Simulation summary

At the hybrid DFT (HSE06) level, antimony-site barium in BiSbTe3 (space group P2/m) (an ordered alloy) (remark: this method missed its lab check) shows a most positive thermodynamically stable charge state of 0.00 e and a lowest stable charge state of -1 e. According to hybrid DFT (HSE06), an added N atom (bonded to 1 Al at 1.80 Å, 1 Ga at 1.91 Å and 1 In at 2.10 Å; 0.1 Å into the amorphous In3GaZn2O8 from the interface) at an O vacancy with added N (charge -1; 0.1 Å into the amorphous In3GaZn2O8 from the interface) in a stack of a-Al2O3/a-In3GaZn2O8 stack (remark: one small model of the interface) has a q_N (IAO, ground state) of -1.04 e.